interstitial C near the polar-face SiO2/4H-SiC interfaces, model 3, 1.9 Å into 4H-SiC from interface 1, Si face (0001) of 4H-SiC against SiO2, bonded to 1 C + 2 Si at charge +2 and to 4 Si at charge -2 by TASK (remark: one site in one model; the defect moves or rebonds away from this site; its depth differs with its charge; the same calculation in HSE06 missed its lab check) -> effective correlation energy U (negative for negative-U behavior), charge state +1 0.32 eV, effective correlation energy U (negative for negative-U behavior), charge state 0 1.00 eV, effective correlation energy U (negative for negative-U behavior), charge state -1 0.91 eV
hydroxyl-terminated α-Al2O3(0001) (15.3 μ-OH/nm²), band of the umbrella of CH3 bonded to Si (3 modes per cell) at the reacting site before the step O-SiMe3* + ZnEt2 → O-ZnEt* + SiMe3Et (earlier: SiMe3(NMe2) binds at O-H and loses NMe2 as HNMe2), cell area 1.4 nm² by rev-vdW-DF2 (remark: not checked against measurements) -> IR intensity per cell with the field normal to the surface 27 km/mol
wurtzite AlN [P63mc], Mn on Al's site, charge 0, spin 2, about C3v symmetry, nucleus: N with 1 Mn at 1.91 Å and 3 Al at 1.91 Å, 1.91 Å from the atom with the most spin by HSE06 -> ¹⁴N principal hyperfine coupling constant (smallest in magnitude) -1.49 MHz, ¹⁴N HFC principal value Aii (second largest in magnitude) -1.49 MHz, principal ¹⁴N hyperfine coupling constant of largest magnitude -7.12 MHz, core polarisation term of the ¹⁴N isotropic HFCC 1.24 MHz
NiSi [Pnma, #62], As_Si + H_i defect complex, MnP-type, supercell with 96 lattice sites by PBEsol on rescaled r2SCAN geometries (remark: not checked against measurements) -> binding energy of the lowest-energy configuration found (positive = attractive) -0.011 eV
aqueous oxidation of the Si-H bond of SiH2(CH3)-H (a cluster model of hydrogen-rich SiC or SiCO) by HO2⁻, stepwise oxidative pathway, 1 M etchant, 3 added explicit waters by PBE0-D3(BJ)/SMD//B3LYP-D4 (remark: this method missed its lab check) -> complexation free energy at 25 °C (reactant complex minus separated reactants) 18.6 kJ mol⁻¹, Gibbs free energy change at 25 °C from the separated reactants to transition state 1 (Si-O bond-forming step) 41.2 kJ mol⁻¹, Gibbs energy of the addition intermediate at 25 °C measured from the isolated reactants 33.8 kJ mol⁻¹, Gibbs free energy change from the separate reactants to transition state 2 (O–H bond formation, Si–H and O–O bond rupture, H transfer) at 25 °C 74.1 kJ mol⁻¹, free energy of the product complex with respect to the isolated reactants at 25 °C -422.3 kJ mol⁻¹
baddeleyite-type HfO2, vacancy-Sn pair (V_O–Sn_Hf), charge -2, on the O site with 3 Hf at 2.04 to 2.14 Å, atom: Hf with 6 O at 2.05 to 2.27 Å, 2.0 Å from the defect by r2SCAN ΔSCF (remark: such values missed their lab check, which had only other elements; the frozen core may make Hf's shifts 10 to 20% too large) -> initial-state contribution to the Hf 4f core-level shift relative to the perfect crystal -0.20 eV
cluster of 4 Re atoms on the clean rutile TiO2(110) surface, unreacted with the surface by r2SCAN+rVV10 (remark: this method missed its lab check; rests on an intact structure that is metastable against reacting with the surface; depends on the slab's thickness) -> E_upright/heaped − E_flat -0.17 eV
amorphous Ga-Zn-O with Ga:Zn = 1:1, Zn atom (with a share of the trapped electrons; neighbours O at 1.95, 1.98 and 2.08 Å; nearest metal Ga at 2.37 Å; 4.7 Å from the defect) at an O vacancy holding one H (charge -1; as H on metal; the missing O was bonded to 1 Ga and 2 Zn; nearest metals Zn at 1.5 Å, Zn at 2.1 Å, Ga at 2.7 Å, Ga at 2.9 Å and Ga at 3.4 Å) by HSE06 ΔSCF on r2SCAN geometries (remark: not checked against measurements; a learned potential made the glass; metals trap two of the electrons; without the cell's charged background, about 0.2 eV higher per unit of positive charge) -> ΔBE(Zn 2p) relative to the Zn mean in the defect-free film -0.68 eV
GaF3(01-12) surface with one added formula unit of GaF3, reaction Ga(OCH3)2* + F* → GaF(OCH3)2(g) at the added Ga atom (originally bonded to 6 F), 2.01 nm² surface cell by rev-vdW-DF2//r2SCAN+rVV10 (remark: not checked against measurements) -> ΔE_des of the etch product 3.21 eV
otherwise H-covered Si(110), band of the antisymmetric Si-Cl stretch of Cl bonded to Si (2 modes per cell) at the reacting site after the step SiCl4(g) → SiCl3* + Cl* (at two bonded surface atoms (bare Si and bare Si)), 1.3 nm² cell by r2SCAN+rVV10 (remark: not checked against measurements; the product may have lower forms) -> IR intensity per cell with the field normal to the surface 0.0 km/mol
bare Rh(111), ordered monolayer of the phosphonic acid C8H19O3P (R-PO(OH)2 → RPO3H* + ½ H2, R = octyl), 4.6 molecules per nm², 2 per cell by rev-vdW-DF2 (remark: not checked against measurements) -> reaction energy per molecule relative to the uncoated surface and gas-phase molecules (negative = favorable) -2.06 eV, area-normalized reaction energy with respect to the uncoated substrate and the vapor (negative values favorable) -9.5 eV/nm², work function of the bare surface 5.46 eV
amorphous oxide with a metal composition of In:Ga:Zn = 1:1:2, Zn atom (bonded to 4 O; 3.83 Å from the defect) at an O vacancy holding one H (charge +1; as H on metal; the missing O was bonded to 1 In and 2 Zn; nearest metals Zn at 1.9 Å, Zn at 1.9 Å, In at 2.8 Å, Ga at 3.2 Å and Ga at 3.4 Å) by HSE06 on r2SCAN geometries (remark: such values missed their lab check; a learned potential made the glass) -> C_Q(⁶⁷Zn) 48.5 MHz
rutile GeO2 (P42/mnm) doped with Sb on 6.25% of the Ge sites (2.2×10²¹ cm⁻³), neutral dopants in a periodic supercell, undoped r2SCAN lattice parameters, without SOC by TASK on r2SCAN geometries (remark: not checked against measurements) -> electron Fermi energy referenced to the conduction band edge 1.382 eV
the gas-phase ligand exchange Ru(C2H5)Cp(CO)2 + SiH(CH3)3 → RuHCp(CO)2 + Si(CH2CH3)(CH3)3 by ωB97M-V//ωB97X-D3(BJ) -> Eckart tunneling correction factor for the highest transition state at 100 °C 1, Eckart tunneling correction factor for the highest transition state at 200 °C 1, Eckart tunneling correction factor for the highest transition state at 300 °C 1, Eckart tunneling correction factor for the highest transition state at 400 °C 1
near-interface O vacancy in HfSiO4/Si(001), in amorphous HfSiO4, 7.1 Å from interface 1 (HfSiO4 on the top Si(001) surface), site bonded to 2 Hf and 1 Si by r2SCAN (remark: one site in one model; a nearby site is lower; a lower state of another sort isn't counted; not converged with the cell's size; a lower structure may be missing; the same calculation in HSE06 missed its lab check) -> defect level (+2/0) above EV of silicon 0.74 eV
amorphous Ga2O3, O atom (bonded to 3 Ga at 1.82 to 1.99 Å) (the higher in coupling of 2 such), defect-free, quenched sample 8 by r2SCAN with semicore states (remark: such values missed their lab check; a learned potential made the glass) -> ¹⁷O NMR quadrupolar coupling parameter C_Q 5.79 MHz
a-Ni54Al36O10, generated by the melt-quench method, ionic motion neglected by PBEsol + Kubo-Greenwood (remark: the same calculation in r2SCAN missed its lab check on glasses; its elements have begun to separate, so it may depend on the cell's size; a learned potential made the glass) -> zero-temperature resistivity 121 uOhm cm
bare MgO(100), band of the umbrella of CH3 bonded to Mg and Si (one mode per cell) at the reacting site after the step SiMe3(NMe2) → SiMe3* + NMe2*, 1.4 nm² cell by HSE06-D3(BJ) (remark: such values missed their lab check in r2SCAN+rVV10; the product may have lower forms) -> harmonic frequency 1251 cm^-1
Mo(CH2CHCH2)4* → Mo(CH2CHCH2)3* + CH2CHCH2* on Mo(110) precovered with 11.4 O atoms/nm², surface cell area 1.75 nm² by r2SCAN+rVV10//rev-vdW-DF2 (remark: the same calculation in rev-vdW-DF2 missed its lab check on clean surfaces' barriers; the layer has a lower arrangement that the search missed; it binds differently on the clean surface) -> ETS(covered) − ETS(clean), both relative to the gas phase 2.44 eV
amorphous Si42C10O64 cell representing H-free SiOC with 9 at.% C, reaction Si-C + H2S → Si-SH + H-C of one molecule with one Si-C bond, at one 1.94 Å bond picked for a low transition state, with the attacked Si bonded to 3 O and 1 C, and the leaving C to 4 Si at angles of 106°, 110° and 114° to the bond, in the product by r2SCAN+rVV10 (remark: the glass is a bond-switching model) -> Bader atomic charge Q of the attacked silicon centre 3.10 e, QTAIM charge of the leaving C atom -2.17 e, Bader charge on the S atom of the molecule -0.68 e, Bader charge q(H) of the transferred atom 0.06 e
SiI* → I* + Si* on Co/Si-terminated CoSi2(110) by harmonic transition-state theory on optB88-vdW//rev-vdW-DF2 (remark: the same calculation in rev-vdW-DF2 missed its lab check on barriers) -> log10(k1/s⁻¹), forward step, T = 200 °C 9.0, log10(k1/s⁻¹), forward step, T = 300 °C 9.7, log10(k1/s⁻¹), forward step, T = 400 °C 10.1, log10 of the reverse rate coefficient in s⁻¹ per surface site at 300 °C, for unit coverages of the reacting species 9.6
4H-SiC [P63mc], Mn on Si's site, 4H polytype, quasi-cubic (k) Si site, charge -1, 4 unpaired electrons, no free-carrier scattering, 1e20 defects/cm³, averaged over directions by HSE06 (partly with r2SCAN force constants) + T-matrix and Boltzmann transport (remark: the same calculation in r2SCAN missed its lab check on dopants that give free carriers; the defect's scattering is probably a little low; leaves out scattering by the defect's spin or reorientation; rough, as its electronic state depends on the k-points) -> phonon thermal conductivity at 300 K with defect-induced force-constant changes but no mass difference 208 W m⁻¹ K⁻¹
HfC [Fm-3m, #225], Sc on the Hf site (Sc_Hf) by r2SCAN (remark: not checked against measurements) -> dissolution energy of Sc with elemental bulk Sc and Hf as reference states 1.04 eV
reaction Cu(hfac)(cod)* → Cu(hfac)* + cod* on Al-terminated θ-CuAl2(001) precovered with 3.8 CH3 per nm², 1.83 nm² cell, cod: 1,5-cyclooctadiene, hfac: hexafluoroacetylacetonate by optB88-vdW//rev-vdW-DF2 (remark: the same calculation in rev-vdW-DF2 missed its lab check on clean surfaces' barriers; the saddle has no imaginary mode on a rigid slab; the surface itself rearranges; the search may have missed a lower arrangement of the layer; the clean surface's value is doubtful; further bonds break past the saddle) -> ETS(covered) − ETS(clean), both relative to the gas phase -0.24 eV
amorphous oxide with a metal composition of In:Ga:Zn = 10:1:1, O atom (bonded to 3 In and 1 Zn; 3.17 Å from the defect) at an O vacancy (charge +2; the missing O was bonded to 2 In and 1 Zn; nearest metals Zn at 1.9 Å, In at 2.2 Å, In at 2.3 Å, In at 3.2 Å and In at 3.5 Å) by r2SCAN (remark: not checked against measurements; a learned potential made the glass; without the cell's charged background, about 0.2 eV higher per unit of positive charge; with the core hole its sign may differ) -> O 1s BE shift (initial state only) vs. mean O BE of the defect-free film 0.15 eV, O 1s binding energy shift without final-state effects, relative to the same atom in the absence of the defect 0.45 eV
gas-phase silylation Rh(hfac)(CO)2 + SiH2Cl2 → Rh(SiHCl2)(CO)2 + Hhfac, Hhfac: hexafluoroacetylacetone (enol), hfac: hexafluoroacetylacetonate by PW6B95-D3(BJ)//ωB97X-D3(BJ) (remark: not checked against measurements) -> ΔHTS (298 K, singlet, step 2 of 2, vs. separated reactants) 96.8 kJ mol⁻¹
gas-phase reaction Ta(SiH3)F4 → TaF4 + SiH3 by a collision-limit estimate on ωB97M-V//PBE0-D3(BJ) (remark: not checked against measurements) -> maximum possible log10 k∞ at 200 °C, k∞ in s⁻¹ -6.8, maximum possible log10 k∞ at 300 °C, k∞ in s⁻¹ -2.5, maximum possible log10 k∞ at 400 °C, k∞ in s⁻¹ 0.5
beta-Si3N4 (10-10) (clean surface), Br atom (bonded to Si of the surface) of reacted HBr (split into Br (on Si) and H (on N)), at a coverage of 0.76/nm² by r2SCAN+rVV10 (remark: other products may be lower) -> adsorbate–surface Br–Si bond length 2.21 Å, perpendicular height above the outermost heavy atom of the adsorbate-free substrate 2.6 Å
W-site Mn next to a Se-site O in an unsupported 2H-WSe2 monolayer by rev-vdW-DF2 (remark: its spin or shape changed in this method; not checked against measurements) -> binding energy Eb (neutral defects, energy cost of separating the pair) -0.08 eV
ordered In0.25Al0.75P [P-43m, #215], interstitial N (N_i), ordered alloy by G0W0 from r2SCAN + r2SCAN relaxation energies (remark: a lower state may be missing; a charge may not be stable; the host's gap may be too narrow; not converged with the cell's size; not checked against measurements) -> (+1/+2) CTL above the VBM 0.09 eV
OH- and H-passivated Ge(100)-2×1 (one of each per dimer, OH lining one side of the row and H the other), Cl atom (in ClF, which has no bond to the surface; bonded to F) of reacted ClF3 (split into ClF (with no bond to the surface) and 2 × F (on Ge)), at a coverage of 0.78/nm² by r2SCAN ΔSCF on r2SCAN+rVV10 geometries (remark: not checked against measurements; other products may be lower) -> initial-state term of ΔEB(Cl 2p3/2) relative to Cl attached to 3 F in ClF3 gas -4.52 eV
Ge4Se3S [P-1], Cr on Ge's site, an ordered alloy, on the 2i site with 1 S + 2 Se neighbours at a mean 2.53 Å by r2SCAN+rVV10 -> chromium Bader net charge at a total defect charge of +1 1.21 e, chromium Bader net charge at a total defect charge of 0 1.09 e, chromium Bader net charge at a total defect charge of -1 0.94 e